First-principles data

According to r2SCAN, the B₆BaLi₃NaO₁₂(10-11) surface [R-3, no. 148] (terminated by O over Li, B, O, O and 2 O) has a perpendicular relaxation of the outermost oxygen atoms away from the slab's central plane of -0.06 angstrom. According to r2SCAN, the NTi₄(110) surface [Cmmm, no. 65] (terminated by Ti over Ti and N) has a perpendicular relaxation of the outermost titanium atoms away from the slab's central plane of 0.26 angstrom. At the r2SCAN level, the CaF₄Pd(112) surface [I4/mcm, no. 140] (terminated by F over 2 F) shows a perpendicular relaxation of the outermost fluorine atoms away from the slab's central plane of -0.06 angstrom. At the r²SCAN+U level, the (001) surface of Na3CoO3 [P-1] (ending in Na over O) shows a perpendicular relaxation of the outermost sodium atoms away from the slab's central plane of -0.04 angstrom. According to r2SCAN, the CeP₂Rh₂(001) surface [P4/nmm, no. 129] (terminated by a half-occupied layer of P over Rh) has a perpendicular relaxation of the outermost phosphorus atoms away from the slab's central plane of -0.31 angstrom. According to r2SCAN, the Al₂Ca₃Zn₉(001) surface [Immm, no. 71] (terminated by Ca over 2 Zn) has a perpendicular relaxation of the outermost calcium atoms away from the slab's central plane of 0.05 angstrom. According to r²SCAN+rVV10, the Ba₂InSe₅Y(100) surface [Cmc2₁, no. 36] (terminated by a half-occupied layer of Ba2InSe5Y over Ba2InSe5Y) has a perpendicular relaxation of the outermost indium atoms away from the slab's central plane of -0.29 angstrom, a perpendicular relaxation of the outermost yttrium atoms away from the slab's central plane of -0.53 angstrom and a perpendicular relaxation of the outermost barium atoms away from the slab's central plane of -0.13 angstrom. According to r2SCAN, the α-O₇Sr₂V₂(010) surface [P-1, no. 2] (terminated by O over 2 O) has a perpendicular relaxation of the outermost oxygen atoms away from the slab's central plane of 0.04 angstrom. According to r2SCAN, the wurtzite GaN(21-30) surface [P6₃mc, no. 186] (terminated by GaN over GaN) has a perpendicular relaxation of the outermost gallium atoms away from the slab's central plane of -0.23 angstrom and a perpendicular relaxation of the outermost nitrogen atoms away from the slab's central plane of 0.01 angstrom. According to r2SCAN, the orthorhombic O₃PbZr(010) surface (terminated by 2 O over O) has a perpendicular relaxation of the outermost oxygen atoms away from the slab's central plane of -0.40 angstrom. At the r2SCAN level, the (101) surface of LaIr2Ga2 [I4/mmm] (ending in Ga over Ir) shows a perpendicular relaxation of the outermost gallium atoms away from the slab's central plane of 0.33 angstrom. According to r²SCAN+rVV10, the (011) surface of K2PdSe2 [Immm] (ending in K over Se) has a perpendicular relaxation of the outermost potassium atoms away from the slab's central plane of -0.13 angstrom. At the r2SCAN level, the AlInRh₄Sc₂(101) surface [P4/mmm, no. 123] (terminated by a half-occupied layer of Sc over Rh) shows a perpendicular relaxation of the outermost scandium atoms away from the slab's central plane of -0.21 angstrom. According to r2SCAN, the BaCuFSe(101) surface [P4/nmm, no. 129] (terminated by Ba over CuF) has a perpendicular relaxation of the outermost barium atoms away from the slab's central plane of -0.14 angstrom. According to r²SCAN+rVV10, the Te(02-21) surface [R-3, no. 148] (terminated by Te over Te and Te) has a perpendicular relaxation of the outermost tellurium atoms away from the slab's central plane of -0.39 angstrom. At the r²SCAN+U+rVV10 level, the (001) surface of FeCl2·2H2O [C2/m] (ending in Cl over 2 H) shows a perpendicular relaxation of the outermost chlorine atoms away from the slab's central plane of -0.04 angstrom. At the r2SCAN level, the A15 PdV₃(100) surface (terminated by a half-occupied layer of V over V₂Pd) shows a perpendicular relaxation of the outermost vanadium atoms away from the slab's central plane of -0.23 angstrom. According to r²SCAN+rVV10, the NRhSr₂(001) surface [P4/mmm, no. 123] (terminated by a half-occupied layer of Rh over Sr₂N) has a perpendicular relaxation of the outermost rhodium atoms away from the slab's central plane of -0.09 angstrom. According to r2SCAN, the CdMg₂S₃(010) surface [Fdd2, no. 43] (terminated by MgCdS₂ over S) has a perpendicular relaxation of the outermost sulfur atoms away from the slab's central plane of 0.11 angstrom, a perpendicular relaxation of the outermost cadmium atoms away from the slab's central plane of -0.40 angstrom and a perpendicular relaxation of the outermost magnesium atoms away from the slab's central plane of -0.38 angstrom. At the r2SCAN level, the (001) surface of CaPtSb [Pnma] (ending in Ca over PtSb) shows a perpendicular relaxation of the outermost calcium atoms away from the slab's central plane of -0.25 angstrom. According to r2SCAN, the Gd₂Ge₃Zn₆(10-10) surface [P-62m, no. 189] (terminated by Ge over Gd) has a perpendicular relaxation of the outermost germanium atoms away from the slab's central plane of 0.04 angstrom. At the r2SCAN level, the (12-1) surface of BeAlSiO4(OH) [P21/c] (ending in Be (out of BeO3) over 2 O, BeH, 3 O (out of BeO3) and O) shows a perpendicular relaxation of the outermost beryllium atoms away from the slab's central plane of -0.76 angstrom. According to r²SCAN+rVV10, the BaH₂O₄Sn₂(10-1) surface [P2₁/m, no. 11] (terminated by H (out of OH) over O (out of OH) and H) has a perpendicular relaxation of the outermost hydrogen atoms away from the slab's central plane of 0.20 angstrom. According to r2SCAN, the AsTi₃(110) surface [P4₂/n, no. 86] (terminated by Ti over Ti, TiAs, As, Ti and 2 Ti) has a perpendicular relaxation of the outermost titanium atoms away from the slab's central plane of -0.29 angstrom. At the r2SCAN level, the BPt₃Y(100) surface [P4mm, no. 99] (terminated by a half-occupied layer of YPt over Pt₂B) shows a perpendicular relaxation of the outermost yttrium atoms away from the slab's central plane of -0.20 angstrom and a perpendicular relaxation of the outermost platinum atoms away from the slab's central plane of -0.16 angstrom. According to r2SCAN, the (131) surface of Sc6AsS5 [C2/m] (ending in Sc6AsS5 over Sc6AsS5) has a perpendicular relaxation of the outermost scandium atoms away from the slab's central plane of -0.19 angstrom, a perpendicular relaxation of the outermost sulfur atoms away from the slab's central plane of 0.10 angstrom and a perpendicular relaxation of the outermost arsenic atoms away from the slab's central plane of 0.29 angstrom. According to r2SCAN, the SnTeZr(101) surface [P4/nmm, no. 129] (terminated by Te over Sn) has a perpendicular relaxation of the outermost tellurium atoms away from the slab's central plane of -0.04 angstrom. At the r2SCAN level, the (010) surface of ScTi2N3 [Immm] (ending in ScTi2N3 over ScTi2N3) shows a perpendicular relaxation of the outermost nitrogen atoms away from the slab's central plane of 0.01 angstrom, a perpendicular relaxation of the outermost titanium atoms away from the slab's central plane of -0.16 angstrom and a perpendicular relaxation of the outermost scandium atoms away from the slab's central plane of 0.02 angstrom. At the r2SCAN level, the C₅Hf₆(10-1) surface [C2/m, no. 12] (terminated by C5Hf6 over C5Hf6) shows a perpendicular relaxation of the outermost hafnium atoms away from the slab's central plane of -0.08 angstrom and a perpendicular relaxation of the outermost carbon atoms away from the slab's central plane of 0.00 angstrom. According to r²SCAN+rVV10, the BPS₄(011) surface [I222, no. 23] (terminated by S over S and BP) has a perpendicular relaxation of the outermost sulfur atoms away from the slab's central plane of 0.05 angstrom. According to r2SCAN, the (100) surface of GdSnO [P4/nmm] (ending in half a plane of GdSnO over GdSnO) has a perpendicular relaxation of the outermost oxygen atoms away from the slab's central plane of -0.06 angstrom, a perpendicular relaxation of the outermost gadolinium atoms away from the slab's central plane of -0.21 angstrom and a perpendicular relaxation of the outermost tin atoms away from the slab's central plane of -0.46 angstrom. According to r2SCAN, the In₂OY₄(001) surface [P2₁/m, no. 11] (terminated by In over Y) has a perpendicular relaxation of the outermost indium atoms away from the slab's central plane of -0.18 angstrom.